DFT-r2SCAN gives the (001) surface of α″-Fe$_{8}$N (terminated by Fe$_{4}$N over Fe) an electron work function of 4.10 eV. DFT-HSE06 gives As on the S site (As$_\text{S}$) in Ag$_{3}$PS$_{4}$ (silver thiophosphate) [Pmn2$_{1}$] (site 4b at 0.22 0.66 0.57) an E(1+/0) - E$_{VBM}$ of 0.15 eV, an E$_{CBM}$ - E(1+/0) of 2.09 eV, an E(0/1-) - E$_{VBM}$ of 1.06 eV and an E$_{CBM}$ - E(0/1-) of 1.18 eV. r2SCAN with HSE06 band edges gives a Si vacancy (V$_\text{Si}$) in K-phase NO$_{2}$SiY [C2/c] (site 8f at 0.22 0.46 0.12, in the growth that favours it most) (remark: further charges may be stable; By its imaginary polar vibration the perfect crystal would distort at 0 K, and these numbers are for the undistorted form) a formation energy in the +2 charge state with the Fermi level at the valence band maximum of 2.69 eV, a formation energy in the +1 charge state with the Fermi level at the valence band maximum of 4.79 eV, a formation energy in the 0 charge state with the Fermi level at the valence band maximum of 6.85 eV, a formation energy in the -1 charge state with the Fermi level at the valence band maximum of 8.86 eV, a formation energy in the -2 charge state with the Fermi level at the valence band maximum of 11.74 eV and a formation energy in the -3 charge state with the Fermi level at the valence band maximum of 15.45 eV. r2SCAN+rVV10 with HSE06 band edges predicts that Co on the Mg site (Co$_\text{Mg}$) in barium magnesium arsenide Ba$_{2}$MgAs$_{2}$ [Cmc2$_{1}$] has a zero-phonon line for hole capture in charge state -1 of 0.93 eV, a structural relaxation energy after a defect of charge -1 captures a hole of 0.26 eV, an avg. phonon energy (h⁺ capture at q = -1) of 17 meV, a lower bound to the Huang-Rhys S factor for hole capture at a centre in charge state -1 of 15.7, a classical hole capture barrier from the configuration coordinate diagram (initial charge -1) of 0.41 eV and an emission peak energy for radiative hole capture in charge state -1 of 0.66 eV. r2SCAN with HSE06 band edges gives a S vacancy (V$_\text{S}$) in aktashite (As$_{4}$Cu$_{6}$Hg$_{3}$S$_{12}$) (site 9b at 0.11 0.34 0.72, in the growth that favours it most) a formation energy (E$_{F}$ = E$_{g}$/2) of 0.72 eV. DFT-r2SCAN gives the (0001) surface of Sr-Pd-Cu-Al compound SrPdCuAl [R3m] (terminated by Cu over Al and, on the other side, terminated by Sr over Pd) a mean surface excess energy per unit area of 0.85 J m-2 and an average tensile surface stress (τ$_{11}$ + τ$_{22}$)/2 of 0.4 N/m. DFT-r2SCAN gives the (100) surface of BaClNO$_{3}$ [Pnma] (terminated by O over half a layer of N, 2 O, Cl and Ba, from the bulk band edges) a valence band maximum below the vacuum level of 8.41 eV. r2SCAN with HSE06 band edges predicts that Dy on the Bi site (Dy$_\text{Bi}$) in rhombohedral Ba$_{2}$BiO$_{6}$Sb (in the growth that favours it most) has a formation energy (E$_{F}$ = E$_{g}$/2) of 0.21 eV.